[DFT (r2SCAN)] ordered Sr0.5Ca0.5ZnO2 (P2_1/m): density = 5.20 g/cm³, energy above competing phases = 26 meV/atom, cohesive energy = 4.62 eV/atom
[rev-vdW-DF2] Ta2CTe2 (P-3c1): density = 10.29 g/cm³, energy above competing phases = 12 meV/atom, states at Fermi level = 0.21 per eV per atom
[DFT (r2SCAN)] Sc2BiAs (P4/nmm): density = 6.50 g/cm³, energy above competing phases = 61 meV/atom, cohesive energy = 4.46 eV/atom, states at Fermi level = 0.16 per eV per atom
[r²SCAN+rVV10] KSi3P3 (Pbam): density = 2.22 g/cm³, energy above competing phases = 3 meV/atom, cohesive energy = 4.09 eV/atom
[r²SCAN+rVV10] GdIn16VAs6Se36 (P1): density = 5.44 g/cm³, energy above competing phases = 48 meV/atom, cohesive energy = 3.36 eV/atom
[DFT (r2SCAN)] BaLaCuTe3 (Pnma): density = 6.20 g/cm³, energy above competing phases = 9 meV/atom, cohesive energy = 4.31 eV/atom
[DFT (r2SCAN)] ZrTaGa4 (Pmmm): density = 9.10 g/cm³, cohesive energy = 4.56 eV/atom, states at Fermi level = 0.313 per eV per atom
[DFT (r2SCAN)] Hg4Cd30Te (P3): density = 8.72 g/cm³, energy above competing phases = 25 meV/atom, cohesive energy = 1.04 eV/atom, states at Fermi level = 0.25 per eV per atom